- cubic In4ZnMgO8 (F-43m, #216): vdW-DF-cx (remark: doubtful: it includes the strain energy of another functional's geometry) formation enthalpy -1.8 eV/atom